Computed values

## SnGe2O6 in P1, #1, P1 ordering, 67% unlike pairs
optB88-vdW results
energy relative to the C2 order with 67% unlike pairs: -0.028 meV/atom